[PBEsol + Boltzmann transport with electron-phonon scattering] D022-TiGa₃ (I4/mmm) (remark: the same calculation in r2SCAN missed its lab check): phonon-limited resistivity at 295 K (along a) = 11.1 μΩ cm, phonon-limited resistivity at 295 K (along c) = 12.4 μΩ cm, phonon-limited resistivity at 295 K (from the conductivity's mean over directions) = 11.5 μΩ cm, electron mean free path at 295 K, as ρλ over the phonon-limited resistivity = 12.4 nm
[PBEsol ΔSCF on r2SCAN+rVV10 geometries] hydroxylated wurtzite ZnO(0001) (5.6 bridging OH/nm²), surface O atom (bonded to H and Zn, and to In of the adsorbate; donating an H bond to O; 0.6 Å above the adsorbate-free surface's top heavy atom) beside the adsorbed product of the step O-InMe2* + H2O → O-InMe(OH)* + CH4 (earlier: InMe3 binds at O-H and loses Me as CH4), θ = 0.92 nm⁻² (remark: its lab check passed, but had no case like this; the slab has an unscreened polarization field; the slab's own field lowers the top's lines by roughly 0.2 eV against the substrate's; the product may have lower forms): core-level O 1s binding energy (from the vacuum level of the adsorbate-free surface, calibrated to one measured line) = 534.55 eV, core-level O 1s binding-energy shift (relative to the substrate's own line) = 1.02 eV
[scalar-relativistic r2SCAN] an isolated pair of neutral Zn and Tc atoms, lowest electronic state found: energy of the next electron configuration found above the lowest (0.6 Å apart) = 0.76 eV, energy of the next electron configuration found above the lowest (0.7 Å apart) = 0.75 eV, energy of the next electron configuration found above the lowest (0.8 Å apart) = 0.71 eV, energy of the next electron configuration found above the lowest (0.9 Å apart) = 0.78 eV, energy of the next electron configuration found above the lowest (1 Å apart) = 0.88 eV, energy of the next electron configuration found above the lowest (1.1 Å apart) = 0.21 eV
[PBE0-D3(BJ)//ωB97X-D3(BJ)] gas-phase ion-pair formation e⁻ + SiF(NMe2) → Si(NMe2)⁺ + F⁻ + e⁻ (remark: not checked against measurements): thermochemical threshold energy at 0 K = 9.43 eV
[ωB97X-D3(BJ)] gaseous CoF3⁻, quartet, anion of: cobalt trifluoride: Hirshfeld charge on the Co atom = 0.31 e, Hirshfeld charge on each F atom = -0.44 e, Hirshfeld spin population on the Co atom = 2.71, Hirshfeld spin population on each F atom = 0.09
[rev-vdW-DF2] surface decomposition of CH₃OH* to CH₂OH* + H* on the Si termination of CoSi₂(111) (remark: not checked against measurements): reaction energy (each species adsorbed separately) = 0.17 eV
[PBE0-D3(BJ) on r2SCAN+rVV10 geometries] hydrogenated amorphous silicon carbon nitride (SiCN:H) with 39 at.% H (model composition Si₃₆N₂₂C₂₈H₅₄), reaction Si-H + H2O → Si-OH + H2 of one molecule with one Si-H bond, at one 1.48 Å bond picked for a low product, with the attacked Si bonded to 2 H, 1 N and 1 C, and the leaving H to 1 Si (remark: the same calculation in r2SCAN+rVV10 missed its lab check on reaction energies; the glass is a bond-switching model): reaction energy (from the free gas and the empty glass, with the by-product removed to the gas, negative if favourable) = -1.13 eV
[PBEsol + harmonic transition-state theory on rescaled r2SCAN geometries and vibrations] TiSi (Pnma), B migration by the interstitial mechanism, in the fastest direction, along [010], under 1 bar each of B2H6 and H2, as if the solution stayed dilute and no compound formed (remark: not checked against measurements; beyond the dilute limit, so only a formal value): log10 of the permeability in atoms/(m s) (800 °C) = 13.2
[rev-vdW-DF2//r2SCAN+rVV10] fluorine-terminated (0001) surface of α-quartz SiO₂ (9.7 F atoms per nm²), etch step (*O)2SiF2 + HF(g) + HF(g) → (*O)SiF3 + *OH + HF(g) (HF breaking the Si-O back bond, with a second HF as the proton's relay), in-plane cell area of 1.44 nm² (remark: not checked against measurements; a better way to the gas may need less): desorption energy of the gaseous product = 0.26 eV
[RPBE] interstitial O at the metastable form of the coincidence interface of tetragonal MoSi2(110) with O-terminated α-quartz SiO2(0001), one solute atom per 1.59 nm², matched at 9:7 surface cells, rotated by 19°, SiO2 strained by 4.4% and 4% (remark: not checked against measurements; an idealized interface, with no sites tried inside the SiO2; the partner has distorted; the clean interface may be only metastable): segregation energy from an interstitial site in bulk MoSi2 (negative if bound) (most stable site) = -5.00 eV
[DFT (LDA)] Gd,Nb co-doped antipolar orthorhombic Pbca HfO₂ with 6.25% Gd and 6.25% Nb on the cation sites, cell and ions relaxed to zero stress, single Hf₂₈Gd₂Nb₂O₆₄ SQS cell (remark: not checked against measurements): energy relative to the polar Pca21 phase = -17.3 meV per formula unit
[r2SCAN+rVV10 with PBEsol's Born charges and ε∞] rutile cell of 8 TiO₂ formula units in which cerium replaces 1 of the titanium atoms, stress-free, space group Cm, the ideal rutile cell's axes a ≤ b, single domain at 0 K and fixed strain (remark: this method missed its lab check; functionals disagree on how polar it is; the cell is polar, so this may be a frozen ferroelectric's response; its symmetry isn't settled; undoped rutile TiO2 comes out much too soft): mean static permittivity = 131, static permittivity along a = 104, static permittivity along b = 104, static permittivity along c = 185
[PBEsol on HSE06 geometries] zinc-blende Si₀.₅Ge₀.₅, germanium–silicon divacancy (V_Ge–V_Si), an ordered alloy, charge -3, spin 1/2, about C1 symmetry, nucleus: Ge with 3 Si at 2.43 to 2.45 Å, 3.3 Å from the atom with the most spin (remark: sensitive to the k-mesh): net spin on the atom (in its Voronoi cell) = 0.013 electrons
[a mean-field microkinetic model on optB88-vdW//rev-vdW-DF2 (worse than guessing on published processes)] thermal ALD of Mo on Mo(110) from Mo(PhEt)2, then N2H4, doses: 10 Pa for 2 s then 100 Pa for 10 s, with 5 s purges, PhEt: ethylbenzene (remark: this model missed its lab check; the model has no sink for the precursor's carbon, so any that stays limits growth; saturation is unsure, as dense layers rebuild the surface; no growth of Mo, with solid MoN favoured; that may be false, as this functional puts deposition too far uphill; not yet steady): net Mo growth per cycle (100 °C) = 0.00 atoms/nm²
[HSE06 on r2SCAN geometries] amorphous Si₃N₄ with one added Ga atom, averaged over the lowest-energy site in each cell (remark: not checked against measurements; a learned potential made the glass; the guest binds to a flaw of the glass in some cells; charge or spin leaves the guest in some cells): transition level above valence band (+1/0) = 2.92 eV
[CCSD(T)//ωB97X-D3(BJ)] dissociative electron ionisation of an isolated CHF₂Cl molecule giving neutral CHFCl, F⁺ and 2 outgoing electrons: thermochemical threshold energy at 0 K = 22.37 eV